| Formula | System | Theory | Remark | Vertical displacement of NH at 57.8 fs [angstrom] | Vertical displacement of NH at 72.8 fs [angstrom] | Vertical displacement of NH at 87.8 fs [angstrom] |
|---|---|---|---|---|---|---|
| structurally rearranged amorphous Si$_{3}$N$_{4}$ surface bearing NH$_{2}$ and NH groups | recoil ejection of NH from the surface, 10.53 eV of recoil energy imparted along the outward normal to the entire NH moiety, attached via 2 N–Si bonds with its N lying 2.12 Å beneath the topmost atom, 1.16 nm² simulation cell, 0 K, single run | r²SCAN molecular dynamics | a learned potential made the glass | 3.50 | 4.03 | 4.53 |